| compound | symmetry | theory | remark | calculated E_gap [eV] | experiment |
|---|---|---|---|---|---|
| thulium sulfide Tm2S3 | No. 62 | HSE06 | 4f levels left out | 1.41 | Tm2S3 (cubic): band gap 2.43 eV |
| Sr-Ag-Bi compound SrAg3Bi2 | No. 164 | r2SCAN | - | 0.00 | - |